Simulation summary

Formula & Space group & System & Method & Vacuum work function [eV] \\
\hline
Pt2Ni3Al5 & P2/m & (110) surface, 5.4 Å film & DFT-HSE06 & 4.37 \\